Relaxed structures from a DFT study of the reaction Si2H6(g) + Cl* → SiH3* + SiH3Cl(g) (exchange with a surface group; the two bonds swap partners) at a surface Ge atom on Cl-covered Ge(001)-2×1

They can include metastable forms and reference structures, such as a clean host or a free molecule. Learned potentials proposed many of the starting structures, and made any amorphous part.

A slab (Cl16Ge112H38Si2), relaxed in r2SCAN+rVV10 with the first 64 atoms held:
168
Lattice="16.001 0 0 0 16.001 0 0 0 27.5" pbc="T T F"
H 2 0.829 6
H 6 0.829 6
H 10.001 0.829 6
H 14.001 0.829 6
H 2 3.171 6
H 6 3.171 6
H 10.001 3.171 6
H 14.001 3.171 6
H 2 4.829 6
H 6 4.829 6
H 10.001 4.829 6
H 14.001 4.829 6
H 2 7.171 6
H 6 7.171 6
H 10.001 7.171 6
H 14.001 7.171 6
H 2 8.83 6
H 6 8.83 6
H 10.001 8.83 6
H 14.001 8.83 6
H 2 11.172 6
H 6 11.172 6
H 10.001 11.172 6
H 14.001 11.172 6
H 2 12.83 6
H 6 12.83 6
H 10.001 12.83 6
H 14.001 12.83 6
H 2 15.172 6
H 6 15.172 6
H 10.001 15.172 6
H 14.001 15.172 6
Ge 2 2 7
Ge 6 2 7
Ge 10.001 2 7
Ge 14.001 2 7
Ge 2 6 7
Ge 6 6 7
Ge 10.001 6 7
Ge 14.001 6 7
Ge 2 10.001 7
Ge 6 10.001 7
Ge 10.001 10.001 7
Ge 14.001 10.001 7
Ge 2 14.001 7
Ge 6 14.001 7
Ge 10.001 14.001 7
Ge 14.001 14.001 7
Ge 0 2 8.414
Ge 4 2 8.414
Ge 8.001 2 8.414
Ge 12.001 2 8.414
Ge 0 6 8.414
Ge 4 6 8.414
Ge 8.001 6 8.414
Ge 12.001 6 8.414
Ge 0 10.001 8.414
Ge 4 10.001 8.414
Ge 8.001 10.001 8.414
Ge 12.001 10.001 8.414
Ge 0 14.001 8.414
Ge 4 14.001 8.414
Ge 8.001 14.001 8.414
Ge 12.001 14.001 8.414
Ge 4.027 0 9.823
Ge 7.971 0 9.821
Ge 12.03 0 9.821
Ge 15.975 0 9.823
Ge 4.026 4.001 9.825
Ge 7.97 4 9.82
Ge 12.031 3.999 9.82
Ge 15.975 4.002 9.825
Ge 4.027 8 9.826
Ge 7.971 8.001 9.822
Ge 12.03 8 9.822
Ge 15.975 8.001 9.826
Ge 4.026 11.999 9.825
Ge 7.969 12.002 9.82
Ge 12.031 12.001 9.821
Ge 15.974 12 9.825
Ge 10.001 3.994 11.149
Ge 10 12.007 11.149
Ge 2 0 11.163
Ge 10 0.001 11.152
Ge 2 4.003 11.166
Ge 2 8 11.168
Ge 10 8.001 11.155
Ge 2 11.997 11.166
Ge 5.999 0 11.309
Ge 14.002 0 11.309
Ge 6 4.003 11.312
Ge 14.001 4.003 11.312
Ge 6 8.001 11.314
Ge 14.001 8 11.314
Ge 6 11.998 11.313
Ge 14.001 11.998 11.312
Ge 2 2.001 12.54
Ge 10.001 1.998 12.528
Ge 2 6.002 12.549
Ge 10.001 5.992 12.519
Ge 2 9.999 12.55
Ge 9.999 10.009 12.52
Ge 2 14 12.539
Ge 10 14.004 12.527
Ge 5.999 2.001 12.766
Ge 14.002 2 12.766
Ge 6.004 6.002 12.774
Ge 13.997 6.002 12.775
Ge 6.004 9.998 12.775
Ge 13.996 9.998 12.775
Ge 5.999 14.001 12.766
Ge 14.001 14 12.766
Ge 0.089 2.001 14.084
Ge 3.911 2 14.083
Ge 8.093 2.001 14.071
Ge 11.909 1.999 14.071
Ge 0.084 6 14.093
Ge 3.916 6.001 14.093
Ge 8.109 5.997 14.07
Ge 11.893 5.997 14.072
Ge 0.084 9.999 14.093
Ge 3.916 10 14.094
Ge 8.108 10.004 14.073
Ge 11.892 10.004 14.072
Ge 0.088 14 14.083
Ge 3.911 14 14.083
Ge 8.092 14.002 14.071
Ge 11.908 14.001 14.071
Ge 0.739 -0.001 15.337
Ge 3.26 0 15.338
Ge 8.74 0 15.329
Ge 11.261 0 15.329
Ge 0.74 3.998 15.343
Ge 3.261 3.999 15.343
Ge 8.739 3.994 15.338
Ge 11.263 3.994 15.337
Ge 0.743 8 15.345
Ge 3.257 8.001 15.345
Ge 0.739 12.001 15.343
Ge 3.26 12.002 15.343
Ge 8.737 12.008 15.337
Ge 11.263 12.008 15.338
Ge 8.709 7.999 15.352
Ge 11.293 8.001 15.352
Cl 7.465 7.992 17.125
Cl 12.538 8.004 17.124
Cl 8.005 0.001 17.35
Cl 7.941 3.946 17.335
Cl 12.064 3.945 17.333
Cl 7.933 12.062 17.331
Cl 12.064 12.063 17.333
Cl -0.001 -0.001 17.356
Cl 3.999 0 17.358
Cl 11.996 0.002 17.351
Cl 0.01 3.996 17.366
Cl 3.993 3.996 17.365
Cl 0.105 7.999 17.398
Cl 3.894 8 17.398
Cl 0.009 12.004 17.365
Cl 3.99 12.005 17.365
H 10.003 6.33 17.749
H 9.999 9.675 17.716
Si 10.016 6.842 19.148
Si 9.989 9.19 19.125
H 8.823 6.298 19.842
H 11.241 6.327 19.808
H 8.766 9.719 19.778
H 11.184 9.749 19.805

A slab (Cl16Ge112H38Si2), relaxed in r2SCAN+rVV10 with the first 64 atoms held:
168
Lattice="16.001 0 0 0 16.001 0 0 0 27.5" pbc="T T F"
H 2 0.829 6
H 6 0.829 6
H 10.001 0.829 6
H 14.001 0.829 6
H 2 3.171 6
H 6 3.171 6
H 10.001 3.171 6
H 14.001 3.171 6
H 2 4.829 6
H 6 4.829 6
H 10.001 4.829 6
H 14.001 4.829 6
H 2 7.171 6
H 6 7.171 6
H 10.001 7.171 6
H 14.001 7.171 6
H 2 8.83 6
H 6 8.83 6
H 10.001 8.83 6
H 14.001 8.83 6
H 2 11.172 6
H 6 11.172 6
H 10.001 11.172 6
H 14.001 11.172 6
H 2 12.83 6
H 6 12.83 6
H 10.001 12.83 6
H 14.001 12.83 6
H 2 15.172 6
H 6 15.172 6
H 10.001 15.172 6
H 14.001 15.172 6
Ge 2 2 7
Ge 6 2 7
Ge 10.001 2 7
Ge 14.001 2 7
Ge 2 6 7
Ge 6 6 7
Ge 10.001 6 7
Ge 14.001 6 7
Ge 2 10.001 7
Ge 6 10.001 7
Ge 10.001 10.001 7
Ge 14.001 10.001 7
Ge 2 14.001 7
Ge 6 14.001 7
Ge 10.001 14.001 7
Ge 14.001 14.001 7
Ge 0 2 8.414
Ge 4 2 8.414
Ge 8.001 2 8.414
Ge 12.001 2 8.414
Ge 0 6 8.414
Ge 4 6 8.414
Ge 8.001 6 8.414
Ge 12.001 6 8.414
Ge 0 10.001 8.414
Ge 4 10.001 8.414
Ge 8.001 10.001 8.414
Ge 12.001 10.001 8.414
Ge 0 14.001 8.414
Ge 4 14.001 8.414
Ge 8.001 14.001 8.414
Ge 12.001 14.001 8.414
Ge 4.027 0 9.822
Ge 7.973 0 9.823
Ge 12.03 -0.001 9.822
Ge 15.974 0 9.824
Ge 4.026 4 9.822
Ge 7.973 4.001 9.823
Ge 12.029 4 9.823
Ge 15.973 4.001 9.824
Ge 4.026 8 9.823
Ge 7.973 8 9.823
Ge 12.028 8 9.823
Ge 15.973 8.001 9.824
Ge 4.027 12.001 9.822
Ge 7.973 12.001 9.823
Ge 12.029 12.001 9.822
Ge 15.974 12.001 9.824
Ge 2.001 0.001 11.162
Ge 2 4 11.161
Ge 10.001 4 11.159
Ge 1.999 8 11.161
Ge 10.001 7.999 11.16
Ge 2 12.001 11.161
Ge 10.002 12.002 11.158
Ge 10.003 15.998 11.157
Ge 5.999 0 11.308
Ge 14.001 0.001 11.311
Ge 5.999 4 11.308
Ge 14 4.001 11.311
Ge 5.999 8 11.308
Ge 14 8 11.311
Ge 5.999 12.002 11.308
Ge 14.001 12 11.31
Ge 2.001 2.001 12.538
Ge 10.004 1.997 12.529
Ge 1.999 6 12.537
Ge 10 5.998 12.537
Ge 2 10 12.538
Ge 10.004 10.002 12.531
Ge 2 14.001 12.537
Ge 10.001 14 12.536
Ge 5.999 2 12.763
Ge 14.001 2.001 12.768
Ge 5.997 6 12.765
Ge 13.999 6 12.77
Ge 5.997 10.001 12.763
Ge 14 10 12.767
Ge 5.999 14.001 12.765
Ge 14 14.001 12.767
Ge 0.09 2.001 14.082
Ge 3.912 2.002 14.082
Ge 8.092 1.998 14.066
Ge 11.909 2 14.079
Ge 0.09 5.999 14.083
Ge 3.91 6.001 14.08
Ge 8.086 6 14.077
Ge 11.908 6 14.085
Ge 0.089 10 14.08
Ge 3.911 10.001 14.082
Ge 8.089 10.006 14.067
Ge 11.91 10.001 14.081
Ge 0.089 14.001 14.08
Ge 3.911 14.001 14.081
Ge 8.089 14.002 14.077
Ge 11.911 14 14.081
Ge 0.739 -0.001 15.335
Ge 3.261 0.001 15.337
Ge 8.737 0.002 15.332
Ge 11.258 0 15.335
Ge 0.743 4 15.34
Ge 3.265 4.002 15.341
Ge 8.733 3.995 15.326
Ge 11.256 3.998 15.339
Ge 0.739 8 15.337
Ge 3.262 8.001 15.339
Ge 8.733 8.007 15.321
Ge 11.255 8.002 15.339
Ge 0.738 12 15.336
Ge 3.26 12.002 15.337
Ge 8.736 12.001 15.331
Ge 11.258 12 15.337
Cl 7.942 3.936 17.326
Cl 7.953 8.033 17.326
Cl 7.992 11.997 17.348
Cl 3.996 0.003 17.358
Cl 7.994 0.002 17.35
Cl 11.994 -0.001 17.356
Cl 0.007 4 17.361
Cl 4.008 4.01 17.359
Cl 12 3.988 17.356
Cl 4.001 7.993 17.358
Cl 11.978 8.005 17.364
Cl 15.998 8.001 17.355
Cl 0.001 12 17.356
Cl 3.991 12.002 17.359
Cl 11.988 11.995 17.36
Cl 0 15.999 17.355
H 9.871 5.848 19.01
H 6.183 6.17 19.158
H 6.842 4.113 20.23
Si 6.947 5.595 20.293
Si 9.192 6.256 20.263
H 9.295 7.732 20.406
H 9.894 5.624 21.41
H 6.319 6.052 21.56

A slab (Cl15Ge112H35Si), relaxed in r2SCAN+rVV10 with the first 64 atoms held:
163
Lattice="16.001 0 0 0 16.001 0 0 0 27.5" pbc="T T F"
H 2 0.829 6
H 6 0.829 6
H 10.001 0.829 6
H 14.001 0.829 6
H 2 3.171 6
H 6 3.171 6
H 10.001 3.171 6
H 14.001 3.171 6
H 2 4.829 6
H 6 4.829 6
H 10.001 4.829 6
H 14.001 4.829 6
H 2 7.171 6
H 6 7.171 6
H 10.001 7.171 6
H 14.001 7.171 6
H 2 8.83 6
H 6 8.83 6
H 10.001 8.83 6
H 14.001 8.83 6
H 2 11.172 6
H 6 11.172 6
H 10.001 11.172 6
H 14.001 11.172 6
H 2 12.83 6
H 6 12.83 6
H 10.001 12.83 6
H 14.001 12.83 6
H 2 15.172 6
H 6 15.172 6
H 10.001 15.172 6
H 14.001 15.172 6
Ge 2 2 7
Ge 6 2 7
Ge 10.001 2 7
Ge 14.001 2 7
Ge 2 6 7
Ge 6 6 7
Ge 10.001 6 7
Ge 14.001 6 7
Ge 2 10.001 7
Ge 6 10.001 7
Ge 10.001 10.001 7
Ge 14.001 10.001 7
Ge 2 14.001 7
Ge 6 14.001 7
Ge 10.001 14.001 7
Ge 14.001 14.001 7
Ge 0 2 8.414
Ge 4 2 8.414
Ge 8.001 2 8.414
Ge 12.001 2 8.414
Ge 0 6 8.414
Ge 4 6 8.414
Ge 8.001 6 8.414
Ge 12.001 6 8.414
Ge 0 10.001 8.414
Ge 4 10.001 8.414
Ge 8.001 10.001 8.414
Ge 12.001 10.001 8.414
Ge 0 14.001 8.414
Ge 4 14.001 8.414
Ge 8.001 14.001 8.414
Ge 12.001 14.001 8.414
Ge 4.026 0 9.822
Ge 7.973 0 9.822
Ge 12.028 0 9.822
Ge 15.973 0 9.823
Ge 4.031 4.002 9.825
Ge 7.973 4 9.822
Ge 12.028 4 9.821
Ge 15.975 4 9.822
Ge 4.029 8.001 9.823
Ge 7.973 8.001 9.823
Ge 12.026 8.001 9.821
Ge 15.973 8.001 9.822
Ge 4.032 11.999 9.826
Ge 7.972 12.001 9.823
Ge 12.024 12 9.824
Ge 15.973 12.001 9.822
Ge 2 0.001 11.16
Ge 10.001 0 11.158
Ge 2.001 4.001 11.159
Ge 10 4 11.157
Ge 2 8 11.158
Ge 10.001 8.002 11.158
Ge 2 12.002 11.158
Ge 9.995 11.998 11.163
Ge 5.998 0 11.307
Ge 14 0.001 11.31
Ge 6.005 4.007 11.316
Ge 14 3.999 11.307
Ge 6 8.001 11.311
Ge 13.999 8 11.306
Ge 6.006 11.994 11.318
Ge 13.999 12.002 11.307
Ge 2 2.001 12.535
Ge 10.002 2 12.532
Ge 2.002 6.001 12.535
Ge 10.003 6 12.528
Ge 1.997 10.002 12.533
Ge 9.991 9.998 12.538
Ge 1.999 14.001 12.536
Ge 10.001 14.002 12.533
Ge 5.998 2 12.762
Ge 13.998 2.001 12.766
Ge 6.015 6.009 12.776
Ge 13.997 5.999 12.76
Ge 6.016 9.991 12.781
Ge 13.996 10.001 12.759
Ge 5.999 14.001 12.764
Ge 13.999 14.001 12.765
Ge 0.088 2 14.077
Ge 3.911 2.001 14.079
Ge 8.088 1.998 14.071
Ge 11.909 2.003 14.081
Ge 0.085 5.998 14.073
Ge 3.915 6.003 14.079
Ge 8.113 6.049 14.085
Ge 11.908 6.004 14.071
Ge 8.105 9.949 14.111
Ge 0.083 10.002 14.074
Ge 3.911 10.001 14.074
Ge 11.906 9.999 14.068
Ge 0.088 14 14.078
Ge 3.91 14 14.079
Ge 8.089 14 14.075
Ge 11.91 14 14.079
Ge 0.738 0 15.333
Ge 3.259 0 15.332
Ge 8.74 0 15.332
Ge 11.261 0.001 15.333
Ge 0.737 4.001 15.332
Ge 3.259 4.003 15.332
Ge 8.727 4.014 15.302
Ge 11.249 4.007 15.327
Ge 0.725 8 15.327
Ge 3.244 8.005 15.323
Ge 11.224 8.004 15.307
Ge 0.736 12 15.333
Ge 3.258 11.999 15.333
Ge 8.733 11.989 15.315
Ge 11.256 11.997 15.327
Ge 8.718 7.989 15.463
Cl 7.957 4.019 17.321
Cl 12.049 8.025 17.311
Cl 7.988 12.015 17.341
Cl -0.001 0.001 17.353
Cl 8.001 0.005 17.353
Cl 11.997 0.003 17.354
Cl 3.993 4.013 17.356
Cl 11.962 4.02 17.359
Cl 15.996 4.001 17.352
Cl 0.006 7.999 17.354
Cl 3.948 8.026 17.362
Cl -0.001 11.999 17.354
Cl 3.996 11.992 17.355
Cl 11.982 11.995 17.354
Cl 3.999 15.999 17.352
Si 8.225 7.822 17.798
H 6.811 7.42 17.958
H 9.15 6.79 18.314
H 8.498 9.142 18.406
